pyrite-type GeN2, +1.5% biaxial strain in the (001) plane | DFT-r2SCAN | energy difference ΔE with respect to the unstrained lattice: 7.036 meV per atom | ⟨σ_∥⟩ (tension positive): 8.473 GPa
α-cristobalite SiO2 [P4_12_12], +2% biaxial strain in the (100) plane, other dimensions held | PET-OMat-S (machine-learned potential) (remark: doubtful) | energy difference ΔE with respect to the unstrained lattice: -1.446 meV per atom | ⟨σ_∥⟩ (tension positive): 0.813 GPa
AgCu3Cl4 [I-42m], +0.8% biaxial strain in the (001) plane | r2SCAN+D4 | energy difference ΔE with respect to the unstrained lattice: 0.136 meV per atom | ⟨σ_∥⟩ (tension positive): 0.138 GPa
CaO, +2% biaxial strain in the (110) plane, other dimensions held | PET-OMat-S+D3(BJ) (machine-learned potential) | energy difference ΔE with respect to the unstrained lattice: 9.157 meV per atom | ⟨σ_∥⟩ (tension positive): 5.099 GPa
AlZn3 [C2/m], +2% biaxial strain in the (010) plane, other dimensions held | DFT-PBEsol (remark: doubtful) | energy difference ΔE with respect to the unstrained lattice: 7.535 meV per atom
B4PAs2Sb [Pmm2], +1% biaxial strain in the (100) plane, other dimensions held | PBEsol+D3(BJ) | energy difference ΔE with respect to the unstrained lattice: 3.018 meV per atom | ⟨σ_∥⟩ (tension positive): 3.635 GPa
GeSi7 [Cm], -2.4% biaxial strain in the (001) plane | PET-OMAD-S (machine-learned potential) | energy difference ΔE with respect to the unstrained lattice: 11.50 meV per atom | ⟨σ_∥⟩ (tension positive): -3.866 GPa
Al2GaNP2 [P3m1], +1% biaxial strain in the (0001) plane, other dimensions held | DFT-r2SCAN | energy difference ΔE with respect to the unstrained lattice: 2.542 meV per atom | ⟨σ_∥⟩ (tension positive): 2.447 GPa
wurtzite GaN [P63mc], -1.2% uniaxial strain along [11-20] | Tersoff (force field) | energy difference ΔE with respect to the unstrained lattice: 1.311 meV per atom | axial stress under uniaxial loading (tensile positive): -3.095 GPa
Pb3SnSeTe3 [P4/mmm], +3% biaxial strain in the (001) plane, other dimensions held | GAM | energy difference ΔE with respect to the unstrained lattice: 15.43 meV per atom | ⟨σ_∥⟩ (tension positive): 2.160 GPa
TiSi3C4 [Amm2], +1.5% uniaxial strain along [010] | GFN1-xTB (tight binding) | energy difference ΔE with respect to the unstrained lattice: 1.964 meV per atom | axial stress under uniaxial loading (tensile positive): 3.701 GPa
A15 Ta3Au [Pm-3n], +0.5% uniaxial strain along [001] | MACE-MPA-0 (machine-learned potential) | energy difference ΔE with respect to the unstrained lattice: 0.309 meV per atom | axial stress under uniaxial loading (tensile positive): 1.136 GPa
GaCa3O [Pm-3m], -0.8% biaxial strain in the (001) plane | DFT-r2SCAN (remark: doubtful: the k-mesh, or the interpolation on it, may be too coarse) | energy difference ΔE with respect to the unstrained lattice: 0.968 meV per atom | ⟨σ_∥⟩ (tension positive): -0.827 GPa
MoMn2Al [Fm-3m], -4.5% biaxial strain in the (001) plane, other dimensions held | MACE-MPA-0 (machine-learned potential) | energy difference ΔE with respect to the unstrained lattice: 85.39 meV per atom | ⟨σ_∥⟩ (tension positive): -26.88 GPa
ordered MgS0.5Se0.5 [P-4m2], +1.5% biaxial strain in the (100) plane, other dimensions held | rSCAN | energy difference ΔE with respect to the unstrained lattice: 4.070 meV per atom | ⟨σ_∥⟩ (tension positive): 1.755 GPa
ordered Ge0.25Si0.75 [I-42d], +3% uniaxial strain along [100], other dimensions held | DFT-r2SCAN | energy difference ΔE with respect to the unstrained lattice: 9.021 meV per atom | axial stress under uniaxial loading (tensile positive): 4.596 GPa
GaCdCuS3 [Cm], +1.5% biaxial strain in the (001) plane | PET-OMAD-S (machine-learned potential) | energy difference ΔE with respect to the unstrained lattice: 2.491 meV per atom | ⟨σ_∥⟩ (tension positive): 1.311 GPa
ilmenite-type ZnSnO3 [R-3], +3.6% uniaxial strain along [0001], other dimensions held | r2SCAN+rVV10 | energy difference ΔE with respect to the unstrained lattice: 10.13 meV per atom | axial stress under uniaxial loading (tensile positive): 7.787 GPa
ordered Hf0.5Zr0.5S2 [P-3m1], +2.25% biaxial strain in the (0001) plane | MACE-MPA-0+D3(BJ) (machine-learned potential) | energy difference ΔE with respect to the unstrained lattice: 11.71 meV per atom | ⟨σ_∥⟩ (tension positive): 3.612 GPa
SrMg2N2 [P-3m1], -0.75% uniaxial strain along [1-100] | DFT-PBEsol | energy difference ΔE with respect to the unstrained lattice: 0.478 meV per atom | axial stress under uniaxial loading (tensile positive): -1.266 GPa
BaSiF6 [R-3m], +2% uniaxial strain along [0001] | MS0 | energy difference ΔE with respect to the unstrained lattice: 1.258 meV per atom | axial stress under uniaxial loading (tensile positive): 2.015 GPa
Au2BaO4 [I4_1/a], -1.2% uniaxial strain along [001] | BEEF-vdW | energy difference ΔE with respect to the unstrained lattice: 1.070 meV per atom | axial stress under uniaxial loading (tensile positive): -1.726 GPa
Pb4SnSTe4 [R-3m], +1% biaxial strain in the (10-10) plane | r2SCAN+rVV10 | energy difference ΔE with respect to the unstrained lattice: 1.522 meV per atom | ⟨σ_∥⟩ (tension positive): 0.751 GPa
BiLu2AsO8 [C2], -2.4% biaxial strain in the (001) plane | DFT-PBEsol | energy difference ΔE with respect to the unstrained lattice: 11.23 meV per atom | ⟨σ_∥⟩ (tension positive): -6.485 GPa
A15 SnNb3 [Pm-3n], +0.8% uniaxial strain along [001] | MACE-MPA-0 (machine-learned potential) | energy difference ΔE with respect to the unstrained lattice: 0.667 meV per atom | axial stress under uniaxial loading (tensile positive): 1.410 GPa
3R-WS2 [R3m], -0.8% uniaxial strain along [1-100] | r2SCAN+D3(BJ) | energy difference ΔE with respect to the unstrained lattice: 0.879 meV per atom | axial stress under uniaxial loading (tensile positive): -1.968 GPa
AlGa2P2As [Cm], +0.8% uniaxial strain along [100] | GFN1-xTB (tight binding) | energy difference ΔE with respect to the unstrained lattice: 0.423 meV per atom | axial stress under uniaxial loading (tensile positive): 0.758 GPa
AlN [Fm-3m], -0.5% biaxial strain in the (111) plane | DFT-PBEsol | energy difference ΔE with respect to the unstrained lattice: 0.977 meV per atom | ⟨σ_∥⟩ (tension positive): -3.689 GPa
Na2SnGeCl6 [R3], -1% uniaxial strain along [1-100] | DFT (LDA) | energy difference ΔE with respect to the unstrained lattice: 0.041 meV per atom | axial stress under uniaxial loading (tensile positive): -0.058 GPa
InBi3S6 [R3m], +1.5% biaxial strain in the (0001) plane | rVV10 | energy difference ΔE with respect to the unstrained lattice: 3.494 meV per atom | ⟨σ_∥⟩ (tension positive): 1.421 GPa
Al2B3N5 [Imm2], -2% biaxial strain in the (001) plane | PET-OMAD-S+D3(BJ) (machine-learned potential) | energy difference ΔE with respect to the unstrained lattice: 9.894 meV per atom | ⟨σ_∥⟩ (tension positive): -10.96 GPa
LiAgNaSb [P6_3mc], +1% biaxial strain in the (0001) plane, other dimensions held | PET-OMat-S (machine-learned potential) | energy difference ΔE with respect to the unstrained lattice: 1.137 meV per atom | ⟨σ_∥⟩ (tension positive): 0.783 GPa